| crystal | space group | system | method | remark | result | experiment |
|---|---|---|---|---|---|---|
| tetragonal Na₃NdBi | P4/nmm | - | r2SCAN meta-GGA | - | ΔH_f -0.4 eV/atom | - |
| rhombohedral MgMoF₆ | R3̄ | - | r2SCAN+U+rVV10 | the magnetic order is undecided | maximum magnetic moment on an individual atom 1.13 Bohr magnetons; μ_0M_s 0.23 T; lowest energy among non-FM spin configurations, referenced to FM 0.0 meV per magnetic atom | - |
| tetragonal TaSi₂ | I4/mmm | (001)-oriented surface | r2SCAN meta-GGA | - | work function φ 4.2 eV | TaSi2 (P6222): work function 4.71 eV (298 K) |
| cubic SrPdH₆ | F4̄3m | - | r2SCAN+rVV10 | - | net magnetization 0.0 μ_B/atom | - |
| hexagonal Ca₉Pd | P6₃/mcm | wavelength: 633, thickness: 10 | r2SCAN meta-GGA | - | CIE a* -1; b* 6; C* 6; flat-surface absorptance averaged over the solar spectrum 26 %; visible light transmission (VLT) at 10 nm film thickness 62 %; photon-energy span of the hyperbolic band 0.00 eV | - |
| trigonal WSiP₃ | P3m1 | - | rev-vdW-DF2 | - | volume 18 Å3/atom | - |
| wurtzite BeO | - | (101̄0)-oriented surface | r2SCAN+rVV10 | - | ionization potential (IP) 7.4 eV | - |
| hexagonal TlTiS₂ | P6₃/mmc | (101̄0)-oriented surface | r2SCAN meta-GGA | - | surface energy σ 0.4 J/m2 | - |
| cubic MgPd₃In₄ | Im3̄m | - | r2SCAN+rVV10 | - | calculated band gap 0.0 eV | - |
| rhombohedral Ti₃TaS₆ | R3̄ | - | r2SCAN meta-GGA | - | net magnetization 0.0 μ_B/atom | - |
| zinc-blende AlP | F4̄3m | temperature: 300 | Boltzmann equation in the hybrid HSE06+D3 | - | average κ_L at room temperature (HSE06, BTE) 111.49 W/mK; smallest principal value of the HSE06 BTE lattice thermal conductivity tensor at room temperature 111.49 W/mK; ratio of κ_L along the most conductive direction to that along the least conductive at room temperature (Boltzmann transport, HSE06) 1.00; average fractional linewidth Γ/ω at room temperature from the HSE06 phonon BTE 0.40 %; proportion of lattice thermal conductivity due to interband phonon tunnelling at room temperature (Boltzmann transport, HSE06) 0.00 % | thermal conductivity 0.9 W/(cm K) (zincblende) |
| AgGa2AsS2 | I-4m2 | - | TASK | - | calculated band gap 1.4 eV | - |